First-principles data

Formula  Symmetry  Case  Method  Remark  Top optical phonon [cm-1]
MgAg2SiTe4  I-42m  -3% biaxial strain in the (100) plane  hybrid DFT (HSE06)  without LO-TO splitting  365